Relaxed structures from a DFT study of CH3CH2O adsorbed on Ir(111) precovered with 2.9 CH2CHCH2 per nm²

They can include metastable forms and reference structures, such as a clean host or a free molecule. Learned potentials proposed many of the starting structures, and made any amorphous part.

A slab (C11H20Ir96O), relaxed in rev-vdW-DF2 with the first 64 atoms held:
128
Lattice="10.9144 0 0 -5.4572 9.4522 0 0 0 30" pbc="T T F"
Ir 1.364 0.788 6
Ir 4.093 0.788 6
Ir 6.822 0.788 6
Ir 9.55 0.788 6
Ir 0 3.151 6
Ir 2.729 3.151 6
Ir 5.457 3.151 6
Ir 8.186 3.151 6
Ir -1.364 5.514 6
Ir 1.364 5.514 6
Ir 4.093 5.514 6
Ir 6.822 5.514 6
Ir -2.729 7.877 6
Ir 0 7.877 6
Ir 2.729 7.877 6
Ir 5.457 7.877 6
Ir 0 0 8.228
Ir 2.729 0 8.228
Ir 5.457 0 8.228
Ir 8.186 0 8.228
Ir -1.364 2.363 8.228
Ir 1.364 2.363 8.228
Ir 4.093 2.363 8.228
Ir 6.822 2.363 8.228
Ir -2.729 4.726 8.228
Ir 0 4.726 8.228
Ir 2.729 4.726 8.228
Ir 5.457 4.726 8.228
Ir -4.093 7.089 8.228
Ir -1.364 7.089 8.228
Ir 1.364 7.089 8.228
Ir 4.093 7.089 8.228
Ir 0 1.575 10.456
Ir 2.729 1.575 10.456
Ir 5.457 1.575 10.456
Ir 8.186 1.575 10.456
Ir -1.364 3.938 10.456
Ir 1.364 3.938 10.456
Ir 4.093 3.938 10.456
Ir 6.822 3.938 10.456
Ir -2.729 6.301 10.456
Ir 0 6.301 10.456
Ir 2.729 6.301 10.456
Ir 5.457 6.301 10.456
Ir -4.093 8.665 10.456
Ir -1.364 8.665 10.456
Ir 1.364 8.665 10.456
Ir 4.093 8.665 10.456
Ir 1.364 0.788 12.684
Ir 4.093 0.788 12.684
Ir 6.822 0.788 12.684
Ir 9.55 0.788 12.684
Ir 0 3.151 12.684
Ir 2.729 3.151 12.684
Ir 5.457 3.151 12.684
Ir 8.186 3.151 12.684
Ir -1.364 5.514 12.684
Ir 1.364 5.514 12.684
Ir 4.093 5.514 12.684
Ir 6.822 5.514 12.684
Ir -2.729 7.877 12.684
Ir 0 7.877 12.684
Ir 2.729 7.877 12.684
Ir 5.457 7.877 12.684
Ir 5.453 0.007 14.894
Ir 8.2 0.011 14.918
Ir -1.364 2.368 14.923
Ir 1.376 2.366 14.897
Ir 4.093 2.363 14.91
Ir 6.847 2.363 14.934
Ir -2.721 4.731 14.911
Ir 0.005 4.724 14.926
Ir 2.732 4.708 14.899
Ir 5.467 4.714 14.928
Ir -4.078 7.078 14.918
Ir -1.356 7.092 14.912
Ir 1.364 7.08 14.898
Ir 4.109 7.067 14.883
Ir -5.431 9.45 14.89
Ir -2.72 9.445 14.93
Ir 0.011 1.55 17.027
Ir 5.469 1.594 17.04
Ir -2.679 6.317 17.05
Ir 2.754 6.324 17.026
Ir -1.351 3.917 17.139
Ir 6.863 3.967 17.134
Ir 4.123 8.628 17.053
Ir 1.382 8.665 17.058
Ir 8.185 1.549 17.187
Ir 2.729 1.553 17.191
Ir 1.364 3.938 17.162
Ir 4.061 3.942 17.156
Ir 0.041 6.322 17.164
Ir 5.459 6.284 17.19
Ir -4.12 8.66 17.162
Ir -1.309 8.682 17.156
C 2.743 0.635 19.18
O 8.082 1.496 19.189
C -0.723 3.702 19.169
C 0.607 4.372 19.165
C 4.268 4.471 19.21
C 6.746 4.57 19.175
C 5.477 5.345 19.181
C 0.491 5.862 19.197
H 1.601 9.126 19.218
C -3.935 9.227 19.211
C -1.456 9.286 19.196
H 4.879 0.414 19.515
H -0.701 2.643 19.462
H 7.616 5.174 19.477
H 1.407 6.374 19.529
H 0.624 0.303 19.555
H 3.368 4.983 19.577
H 4.001 8.596 19.583
H 6.736 3.613 19.727
H 2.725 1.533 19.825
H 4.419 3.524 19.756
H 1.386 3.924 19.808
H -1.495 4.224 19.759
H -0.373 6.231 19.777
H 5.447 6.246 19.819
H -3.806 8.288 19.778
H -1.521 8.35 19.778
C 7.686 0.351 19.887
C 3.393 8.989 20.422
H 7.013 0.666 20.712
H 3.028 8.13 21.009
H 9.497 0.157 21.062

A slab (C11H20Ir96O), relaxed in rev-vdW-DF2 with the first 64 atoms held:
128
Lattice="10.9144 0 0 -5.4572 9.4522 0 0 0 30" pbc="T T F"
Ir 1.364 0.788 6
Ir 4.093 0.788 6
Ir 6.822 0.788 6
Ir 9.55 0.788 6
Ir 0 3.151 6
Ir 2.729 3.151 6
Ir 5.457 3.151 6
Ir 8.186 3.151 6
Ir -1.364 5.514 6
Ir 1.364 5.514 6
Ir 4.093 5.514 6
Ir 6.822 5.514 6
Ir -2.729 7.877 6
Ir 0 7.877 6
Ir 2.729 7.877 6
Ir 5.457 7.877 6
Ir 0 0 8.228
Ir 2.729 0 8.228
Ir 5.457 0 8.228
Ir 8.186 0 8.228
Ir -1.364 2.363 8.228
Ir 1.364 2.363 8.228
Ir 4.093 2.363 8.228
Ir 6.822 2.363 8.228
Ir -2.729 4.726 8.228
Ir 0 4.726 8.228
Ir 2.729 4.726 8.228
Ir 5.457 4.726 8.228
Ir -4.093 7.089 8.228
Ir -1.364 7.089 8.228
Ir 1.364 7.089 8.228
Ir 4.093 7.089 8.228
Ir 0 1.575 10.456
Ir 2.729 1.575 10.456
Ir 5.457 1.575 10.456
Ir 8.186 1.575 10.456
Ir -1.364 3.938 10.456
Ir 1.364 3.938 10.456
Ir 4.093 3.938 10.456
Ir 6.822 3.938 10.456
Ir -2.729 6.301 10.456
Ir 0 6.301 10.456
Ir 2.729 6.301 10.456
Ir 5.457 6.301 10.456
Ir -4.093 8.665 10.456
Ir -1.364 8.665 10.456
Ir 1.364 8.665 10.456
Ir 4.093 8.665 10.456
Ir 1.364 0.788 12.684
Ir 4.093 0.788 12.684
Ir 6.822 0.788 12.684
Ir 9.55 0.788 12.684
Ir 0 3.151 12.684
Ir 2.729 3.151 12.684
Ir 5.457 3.151 12.684
Ir 8.186 3.151 12.684
Ir -1.364 5.514 12.684
Ir 1.364 5.514 12.684
Ir 4.093 5.514 12.684
Ir 6.822 5.514 12.684
Ir -2.729 7.877 12.684
Ir 0 7.877 12.684
Ir 2.729 7.877 12.684
Ir 5.457 7.877 12.684
Ir 8.181 0.002 14.869
Ir 4.108 2.343 14.886
Ir -1.345 2.37 14.88
Ir 1.369 2.361 14.913
Ir 6.816 2.369 14.911
Ir 0.017 4.729 14.921
Ir 2.715 4.702 14.906
Ir 5.467 4.714 14.899
Ir 8.182 4.71 14.91
Ir -4.085 7.084 14.875
Ir -1.351 7.091 14.923
Ir 1.347 7.085 14.913
Ir 4.09 7.092 14.899
Ir -2.712 9.442 14.904
Ir 5.447 9.451 14.936
Ir 0.004 9.434 14.984
Ir 2.765 1.554 17.044
Ir 8.222 1.603 17.015
Ir -1.37 3.948 17.032
Ir 4.092 3.944 17.035
Ir -2.767 6.296 17.043
Ir 2.742 6.253 17.04
Ir 0.015 1.561 17.145
Ir 5.468 6.307 17.061
Ir -4.093 8.642 17.052
Ir 1.443 8.675 17.09
Ir 4.097 8.665 17.122
Ir 5.474 1.586 17.166
Ir -0.004 6.298 17.169
Ir 1.393 3.91 17.308
Ir 6.837 3.954 17.313
Ir -1.379 8.652 17.329
O 2.867 8.81 18.869
C 0.159 1.851 19.249
C 5.744 1.929 19.257
C 0.495 3.285 19.304
C 5.985 3.385 19.303
C -0.317 6.639 19.256
C -0.635 8.083 19.328
C 1.823 3.792 19.421
C 7.273 3.985 19.428
H 2.878 6.797 19.408
C -1.959 8.604 19.421
H -0.328 3.971 19.535
H 5.113 4.017 19.521
H 6.609 1.343 19.607
H 2.624 3.079 19.646
H -1.156 6.012 19.596
H -2.789 7.917 19.614
H 0.187 8.748 19.609
H 0.948 1.199 19.652
H -0.817 1.61 19.693
H 8.12 3.341 19.686
H 3.349 0.157 19.826
H 4.826 1.637 19.785
H 7.341 5.008 19.809
H 0.602 6.377 19.796
H 1.977 4.785 19.852
H 5.135 7.731 19.895
C 2.981 7.808 19.879
H 2.134 7.946 20.578
C 4.308 7.904 20.604
H 4.436 8.898 21.058
H 4.359 7.145 21.401

A slab (C11H20Ir96O), relaxed in rev-vdW-DF2 with the first 64 atoms held:
128
Lattice="10.9144 0 0 -5.4572 9.4522 0 0 0 30" pbc="T T F"
Ir 1.364 0.788 6
Ir 4.093 0.788 6
Ir 6.822 0.788 6
Ir 9.55 0.788 6
Ir 0 3.151 6
Ir 2.729 3.151 6
Ir 5.457 3.151 6
Ir 8.186 3.151 6
Ir -1.364 5.514 6
Ir 1.364 5.514 6
Ir 4.093 5.514 6
Ir 6.822 5.514 6
Ir -2.729 7.877 6
Ir 0 7.877 6
Ir 2.729 7.877 6
Ir 5.457 7.877 6
Ir 0 0 8.228
Ir 2.729 0 8.228
Ir 5.457 0 8.228
Ir 8.186 0 8.228
Ir -1.364 2.363 8.228
Ir 1.364 2.363 8.228
Ir 4.093 2.363 8.228
Ir 6.822 2.363 8.228
Ir -2.729 4.726 8.228
Ir 0 4.726 8.228
Ir 2.729 4.726 8.228
Ir 5.457 4.726 8.228
Ir -4.093 7.089 8.228
Ir -1.364 7.089 8.228
Ir 1.364 7.089 8.228
Ir 4.093 7.089 8.228
Ir 0 1.575 10.456
Ir 2.729 1.575 10.456
Ir 5.457 1.575 10.456
Ir 8.186 1.575 10.456
Ir -1.364 3.938 10.456
Ir 1.364 3.938 10.456
Ir 4.093 3.938 10.456
Ir 6.822 3.938 10.456
Ir -2.729 6.301 10.456
Ir 0 6.301 10.456
Ir 2.729 6.301 10.456
Ir 5.457 6.301 10.456
Ir -4.093 8.665 10.456
Ir -1.364 8.665 10.456
Ir 1.364 8.665 10.456
Ir 4.093 8.665 10.456
Ir 1.364 0.788 12.684
Ir 4.093 0.788 12.684
Ir 6.822 0.788 12.684
Ir 9.55 0.788 12.684
Ir 0 3.151 12.684
Ir 2.729 3.151 12.684
Ir 5.457 3.151 12.684
Ir 8.186 3.151 12.684
Ir -1.364 5.514 12.684
Ir 1.364 5.514 12.684
Ir 4.093 5.514 12.684
Ir 6.822 5.514 12.684
Ir -2.729 7.877 12.684
Ir 0 7.877 12.684
Ir 2.729 7.877 12.684
Ir 5.457 7.877 12.684
Ir 1.383 2.348 14.941
Ir 6.807 2.34 14.919
Ir -1.355 2.363 14.927
Ir 4.091 2.358 14.876
Ir -2.706 4.722 14.921
Ir 0.002 4.703 14.902
Ir 2.719 4.723 14.888
Ir 5.472 4.74 14.9
Ir -1.371 7.07 14.873
Ir 1.372 7.095 14.917
Ir 4.104 7.096 14.92
Ir 6.817 7.084 14.916
Ir -2.736 9.439 14.907
Ir 0.019 9.438 14.91
Ir 2.743 9.429 14.911
Ir 5.46 9.431 14.919
Ir 8.184 1.579 17.046
Ir 6.816 3.9 17.04
Ir 4.088 3.972 17.033
Ir -0.01 6.304 17.036
Ir 2.731 6.265 17.046
Ir -1.346 8.605 17.007
Ir 0.014 1.539 17.056
Ir 2.76 1.585 17.121
Ir 5.439 1.601 17.117
Ir 1.375 3.93 17.166
Ir -2.741 6.314 17.174
Ir 5.46 6.253 17.168
Ir 4.103 8.647 17.164
Ir -4.059 8.681 17.16
Ir -1.379 3.922 17.306
Ir 1.351 8.647 17.29
O 4.108 1.393 18.835
C 6.111 6.06 19.196
C -3.478 6.751 19.172
C -3.614 8.241 19.197
C 0.961 3.927 19.258
C -0.436 4.406 19.295
C 3.651 8.671 19.251
C 2.259 9.162 19.277
H 3.973 3.399 19.408
C -1.576 3.562 19.428
C 1.11 8.329 19.414
H 7.582 0.781 19.471
H 6.178 5.003 19.497
H -0.577 5.475 19.501
H -2.7 8.766 19.514
H 1.073 2.903 19.642
H 3.743 7.65 19.644
H -1.414 2.51 19.687
H 1.668 4.612 19.746
H 1.262 7.281 19.693
H 4.36 9.351 19.744
H 8.411 3.988 19.819
H -2.697 6.331 19.833
H 5.352 6.566 19.815
H -4.476 8.602 19.782
H 0.176 8.772 19.767
C 4.092 2.387 19.866
H 6.232 2.552 20.052
H 3.197 2.195 20.486
C 5.361 2.332 20.691
H 5.497 1.339 21.147
H 5.322 3.083 21.494

A slab (C11H20Ir96O), relaxed in rev-vdW-DF2 with the first 64 atoms held:
128
Lattice="10.9144 0 0 -5.4572 9.4522 0 0 0 30" pbc="T T F"
Ir 1.364 0.788 6
Ir 4.093 0.788 6
Ir 6.822 0.788 6
Ir 9.55 0.788 6
Ir 0 3.151 6
Ir 2.729 3.151 6
Ir 5.457 3.151 6
Ir 8.186 3.151 6
Ir -1.364 5.514 6
Ir 1.364 5.514 6
Ir 4.093 5.514 6
Ir 6.822 5.514 6
Ir -2.729 7.877 6
Ir 0 7.877 6
Ir 2.729 7.877 6
Ir 5.457 7.877 6
Ir 0 0 8.228
Ir 2.729 0 8.228
Ir 5.457 0 8.228
Ir 8.186 0 8.228
Ir -1.364 2.363 8.228
Ir 1.364 2.363 8.228
Ir 4.093 2.363 8.228
Ir 6.822 2.363 8.228
Ir -2.729 4.726 8.228
Ir 0 4.726 8.228
Ir 2.729 4.726 8.228
Ir 5.457 4.726 8.228
Ir -4.093 7.089 8.228
Ir -1.364 7.089 8.228
Ir 1.364 7.089 8.228
Ir 4.093 7.089 8.228
Ir 0 1.575 10.456
Ir 2.729 1.575 10.456
Ir 5.457 1.575 10.456
Ir 8.186 1.575 10.456
Ir -1.364 3.938 10.456
Ir 1.364 3.938 10.456
Ir 4.093 3.938 10.456
Ir 6.822 3.938 10.456
Ir -2.729 6.301 10.456
Ir 0 6.301 10.456
Ir 2.729 6.301 10.456
Ir 5.457 6.301 10.456
Ir -4.093 8.665 10.456
Ir -1.364 8.665 10.456
Ir 1.364 8.665 10.456
Ir 4.093 8.665 10.456
Ir 1.364 0.788 12.684
Ir 4.093 0.788 12.684
Ir 6.822 0.788 12.684
Ir 9.55 0.788 12.684
Ir 0 3.151 12.684
Ir 2.729 3.151 12.684
Ir 5.457 3.151 12.684
Ir 8.186 3.151 12.684
Ir -1.364 5.514 12.684
Ir 1.364 5.514 12.684
Ir 4.093 5.514 12.684
Ir 6.822 5.514 12.684
Ir -2.729 7.877 12.684
Ir 0 7.877 12.684
Ir 2.729 7.877 12.684
Ir 5.457 7.877 12.684
Ir 2.751 0.021 14.935
Ir 5.457 0 14.932
Ir -1.359 2.37 14.889
Ir 1.401 2.362 14.94
Ir 6.821 2.363 14.907
Ir -2.72 4.724 14.921
Ir 0.007 4.718 14.905
Ir 2.735 4.713 14.932
Ir 5.46 4.712 14.901
Ir -4.081 7.079 14.889
Ir -1.362 7.087 14.91
Ir 1.361 7.082 14.904
Ir 4.081 7.066 14.888
Ir -5.453 9.447 14.903
Ir 2.712 9.441 14.883
Ir 4.099 2.358 14.954
Ir 8.222 1.536 17.025
Ir -0.019 6.279 17.03
Ir 5.45 6.33 17.031
Ir -0.012 1.542 17.061
Ir 5.516 1.589 17.141
Ir 1.326 3.96 17.136
Ir 4.148 3.961 17.138
Ir -2.762 6.321 17.149
Ir -1.358 8.609 17.138
Ir 4.08 8.647 17.068
Ir -4.117 8.654 17.055
Ir 2.715 1.555 17.187
Ir -1.356 3.889 17.152
Ir 6.851 3.946 17.154
Ir 2.739 6.292 17.191
Ir 1.371 8.659 17.191
C 5.882 1.161 19.196
O 2.686 1.531 19.186
C -1.97 3.718 19.186
C 7.602 4.372 19.155
C 1.493 4.544 19.184
C 3.966 4.478 19.197
C 2.751 5.338 19.176
C -3.212 5.862 19.185
C -0.756 8.437 19.18
C 0.56 9.13 19.178
H 0.64 1.37 19.502
H 8.918 2.666 19.51
H 0.62 5.123 19.518
H 6.779 6.362 19.513
H -0.69 7.389 19.506
H -3.928 9.285 19.498
H 6.775 1.679 19.569
H 4.862 4.993 19.568
H 4.967 1.519 19.699
H 3.819 3.509 19.701
H 1.567 3.59 19.728
H -1.546 8.971 19.732
C 1.613 0.906 19.828
H 6.82 3.919 19.79
H -1.218 4.266 19.779
H -2.36 6.241 19.774
H 2.775 6.245 19.803
H 1.355 8.697 19.81
C 1.776 0.996 21.337
H 2.705 0.502 21.657
H 1.813 2.047 21.661
H 0.928 0.505 21.837

A slab (C11H20Ir96O), relaxed in rev-vdW-DF2 with the first 64 atoms held:
128
Lattice="10.9144 0 0 -5.4572 9.4522 0 0 0 30" pbc="T T F"
Ir 1.364 0.788 6
Ir 4.093 0.788 6
Ir 6.822 0.788 6
Ir 9.55 0.788 6
Ir 0 3.151 6
Ir 2.729 3.151 6
Ir 5.457 3.151 6
Ir 8.186 3.151 6
Ir -1.364 5.514 6
Ir 1.364 5.514 6
Ir 4.093 5.514 6
Ir 6.822 5.514 6
Ir -2.729 7.877 6
Ir 0 7.877 6
Ir 2.729 7.877 6
Ir 5.457 7.877 6
Ir 0 0 8.228
Ir 2.729 0 8.228
Ir 5.457 0 8.228
Ir 8.186 0 8.228
Ir -1.364 2.363 8.228
Ir 1.364 2.363 8.228
Ir 4.093 2.363 8.228
Ir 6.822 2.363 8.228
Ir -2.729 4.726 8.228
Ir 0 4.726 8.228
Ir 2.729 4.726 8.228
Ir 5.457 4.726 8.228
Ir -4.093 7.089 8.228
Ir -1.364 7.089 8.228
Ir 1.364 7.089 8.228
Ir 4.093 7.089 8.228
Ir 0 1.575 10.456
Ir 2.729 1.575 10.456
Ir 5.457 1.575 10.456
Ir 8.186 1.575 10.456
Ir -1.364 3.938 10.456
Ir 1.364 3.938 10.456
Ir 4.093 3.938 10.456
Ir 6.822 3.938 10.456
Ir -2.729 6.301 10.456
Ir 0 6.301 10.456
Ir 2.729 6.301 10.456
Ir 5.457 6.301 10.456
Ir -4.093 8.665 10.456
Ir -1.364 8.665 10.456
Ir 1.364 8.665 10.456
Ir 4.093 8.665 10.456
Ir 1.364 0.788 12.684
Ir 4.093 0.788 12.684
Ir 6.822 0.788 12.684
Ir 9.55 0.788 12.684
Ir 0 3.151 12.684
Ir 2.729 3.151 12.684
Ir 5.457 3.151 12.684
Ir 8.186 3.151 12.684
Ir -1.364 5.514 12.684
Ir 1.364 5.514 12.684
Ir 4.093 5.514 12.684
Ir 6.822 5.514 12.684
Ir -2.729 7.877 12.684
Ir 0 7.877 12.684
Ir 2.729 7.877 12.684
Ir 5.457 7.877 12.684
Ir 1.372 2.337 14.946
Ir 6.802 2.346 14.918
Ir -1.346 2.354 14.917
Ir 4.088 2.364 14.881
Ir -2.707 4.704 14.9
Ir -0.005 4.713 14.927
Ir 2.723 4.738 14.888
Ir 5.465 4.756 14.908
Ir -1.348 7.075 14.873
Ir 1.371 7.085 14.916
Ir 4.102 7.081 14.917
Ir 6.818 7.082 14.925
Ir -5.449 9.436 14.92
Ir -2.738 9.439 14.905
Ir 0.004 9.444 14.889
Ir 2.737 9.438 14.908
Ir 1.397 3.918 17.045
Ir 6.829 3.926 17.047
Ir 4.095 3.975 17.032
Ir -2.673 6.268 17.045
Ir -1.369 8.609 17.006
Ir 4.059 8.668 17.049
Ir 2.755 1.588 17.121
Ir 5.44 1.61 17.113
Ir 8.155 1.557 17.051
Ir 1.343 8.702 17.143
Ir 0.009 1.548 17.156
Ir 0.019 6.321 17.187
Ir 2.728 6.267 17.158
Ir -4.047 8.641 17.152
Ir -1.369 3.932 17.316
Ir 5.485 6.287 17.279
O 4.081 1.377 18.824
C 2.137 6.154 19.206
C 0.809 6.837 19.175
C -4.103 8.264 19.248
C 0.935 8.323 19.188
C -0.275 1.8 19.254
C -1.394 2.755 19.283
C 5.621 7.403 19.293
H 8.521 2.326 19.445
H 3.913 3.37 19.417
C 5.651 5.983 19.411
C -1.232 4.157 19.455
H 2.084 5.107 19.544
H 4.663 7.907 19.486
H 0.022 8.844 19.507
H -3.183 7.75 19.562
H 10.371 0.833 19.698
H 0.653 2.2 19.69
H 6.599 5.508 19.682
H -0.244 4.504 19.765
H -2.065 4.747 19.846
H 4.766 5.474 19.8
H 0.024 6.433 19.834
H 2.892 6.699 19.8
H 1.805 8.696 19.757
H -4.214 9.221 19.77
C 4.053 2.358 19.866
H 6.19 2.548 20.026
H 3.164 2.144 20.489
C 5.332 2.315 20.678
H 5.487 1.32 21.122
H 5.292 3.059 21.489

A slab (C9H15Ir96), relaxed in rev-vdW-DF2 with the first 64 atoms held:
120
Lattice="10.9144 0 0 -5.4572 9.4522 0 0 0 30" pbc="T T F"
Ir 1.364 0.788 6
Ir 4.093 0.788 6
Ir 6.822 0.788 6
Ir 9.55 0.788 6
Ir 0 3.151 6
Ir 2.729 3.151 6
Ir 5.457 3.151 6
Ir 8.186 3.151 6
Ir -1.364 5.514 6
Ir 1.364 5.514 6
Ir 4.093 5.514 6
Ir 6.822 5.514 6
Ir -2.729 7.877 6
Ir 0 7.877 6
Ir 2.729 7.877 6
Ir 5.457 7.877 6
Ir 0 0 8.228
Ir 2.729 0 8.228
Ir 5.457 0 8.228
Ir 8.186 0 8.228
Ir -1.364 2.363 8.228
Ir 1.364 2.363 8.228
Ir 4.093 2.363 8.228
Ir 6.822 2.363 8.228
Ir -2.729 4.726 8.228
Ir 0 4.726 8.228
Ir 2.729 4.726 8.228
Ir 5.457 4.726 8.228
Ir -4.093 7.089 8.228
Ir -1.364 7.089 8.228
Ir 1.364 7.089 8.228
Ir 4.093 7.089 8.228
Ir 0 1.575 10.456
Ir 2.729 1.575 10.456
Ir 5.457 1.575 10.456
Ir 8.186 1.575 10.456
Ir -1.364 3.938 10.456
Ir 1.364 3.938 10.456
Ir 4.093 3.938 10.456
Ir 6.822 3.938 10.456
Ir -2.729 6.301 10.456
Ir 0 6.301 10.456
Ir 2.729 6.301 10.456
Ir 5.457 6.301 10.456
Ir -4.093 8.665 10.456
Ir -1.364 8.665 10.456
Ir 1.364 8.665 10.456
Ir 4.093 8.665 10.456
Ir 1.364 0.788 12.684
Ir 4.093 0.788 12.684
Ir 6.822 0.788 12.684
Ir 9.55 0.788 12.684
Ir 0 3.151 12.684
Ir 2.729 3.151 12.684
Ir 5.457 3.151 12.684
Ir 8.186 3.151 12.684
Ir -1.364 5.514 12.684
Ir 1.364 5.514 12.684
Ir 4.093 5.514 12.684
Ir 6.822 5.514 12.684
Ir -2.729 7.877 12.684
Ir 0 7.877 12.684
Ir 2.729 7.877 12.684
Ir 5.457 7.877 12.684
Ir 2.749 0.005 14.9
Ir -1.36 2.369 14.894
Ir 1.385 2.371 14.905
Ir 4.11 2.366 14.922
Ir 6.825 2.364 14.912
Ir -2.716 4.725 14.929
Ir 0.01 4.72 14.911
Ir 2.735 4.717 14.935
Ir 5.464 4.715 14.906
Ir -4.082 7.076 14.895
Ir -1.359 7.088 14.919
Ir 1.361 7.081 14.908
Ir 4.082 7.067 14.895
Ir -5.453 9.446 14.906
Ir 2.713 9.441 14.889
Ir 0.003 9.451 14.935
Ir 8.228 1.535 17.03
Ir -0.014 6.28 17.038
Ir 5.455 6.333 17.034
Ir 0.025 1.545 17.069
Ir 2.741 1.567 17.065
Ir -4.095 8.679 17.065
Ir 4.091 8.653 17.075
Ir 5.496 1.591 17.159
Ir -1.347 3.886 17.155
Ir 1.342 3.928 17.16
Ir 4.143 3.945 17.155
Ir 6.854 3.945 17.157
Ir -2.759 6.327 17.154
Ir 2.736 6.29 17.196
Ir -1.377 8.638 17.163
Ir 1.37 8.66 17.194
C 5.906 1.157 19.206
C -1.966 3.717 19.187
C 7.605 4.369 19.157
C 1.5 4.536 19.201
C 3.975 4.496 19.206
C 2.75 5.345 19.183
C -3.21 5.859 19.188
C -0.757 8.447 19.198
C 0.568 9.124 19.184
H 6.817 1.664 19.55
H 8.927 2.667 19.515
H 0.619 5.111 19.519
H 6.783 6.362 19.518
H -0.698 7.392 19.505
H 4.869 5.03 19.552
H 5.028 1.527 19.763
H 1.571 3.598 19.778
H 3.854 3.551 19.764
H 6.825 3.916 19.795
H -1.216 4.267 19.779
H -2.358 6.237 19.776
H 2.766 6.247 19.818
H 1.356 8.684 19.821
H -1.534 8.968 19.784
